Computed values

Cd6Hg2Se5Te3 (space group P3m1, No. 156) was studied in r2SCAN (remark: without LO-TO splitting), where its ω_max(Γ) equals 187 1/cm.
Within r2SCAN+D3(BJ), A15 V3Ir (space group Pm-3n) is found to have a DOS within ~0.2 eV of E_F of 0.511 states/eV per atom.
Within HSE06+D3(BJ), HfPtS4 (space group P-3m1) is found to have a calculated smallest direct gap of 2.140 eV.
Within LDA, Pt3S2 (space group R32, No. 155) is found to have a DOS within ~0.2 eV of E_F of 0.330 states/eV per atom.
AlSiP (space group R3m, No. 160) ((11-20) biaxial strain, ε = +0.75%) was studied in r2SCAN, where its atomic volume equals 20.7 Å³ per atom.
Within HSE06, In3GaP2As2 (space group Amm2) (+2.25% shear strain between [100] and [010]) is found to have a calculated smallest direct gap of 0.752 eV, an E_strain of 0.983 meV per atom and a τ of 0.546 GPa.
Within PET-OMat-S (machine-learned potential), MgPd2Ga (space group P4/mmm, No. 123) is found to have a lowest optical phonon frequency at Γ (imaginary shown as negative) of 105.5 1/cm.
SrMgS2O8 (space group R-3, No. 148) was studied in HISS, where its atomic volume equals 11.8 Å³ per atom.
Within r2SCAN, BeCdZn2S4 (space group R3m, No. 160) ((0001) biaxial strain, ε = +1.5%) is found to have a lowest optical phonon frequency at Γ (imaginary shown as negative) of 43.15 1/cm, an ε_∞ (isotropic average) of 5.338, a mean long-wavelength refractive index of 2.310 and a birefringence (n_e − n_o) of 0.025.
MoNiCu2 (space group P4mm, No. 99) was studied in HSE06, where its mean magnitude of the group velocity on the Fermi surface equals 4.785 10⁵ m/s.
Cu2CdGeS2Te2 (space group Fmm2, No. 42) was studied in HSE06, where its calculated smallest direct gap equals 0.829 eV and its m_h* (harmonic average over directions) equals 0.297 m₀.
Within PBEsol, CsRbMg2As2 (space group P4mm, No. 99) (remark: doubtful) is found to have a static relative permittivity of 12.2.